First-principles data

compound	case	functional	remark	mean Sb nearest-neighbour bond length [Å]	displacement of the Sb atom from its ideal lattice site [Å]	mean bond distance between the atom to be replaced and its first neighbours in the perfect host crystal [Å]
InP (F-43m) with Sb on 3.12% of the P sites (6.1×10²⁰ cm⁻³)	periodic array of neutral dopants, at the undoped r2SCAN+rVV10 lattice, site symmetry -43m	r²SCAN	not checked against measurements	2.737	0.00	2.549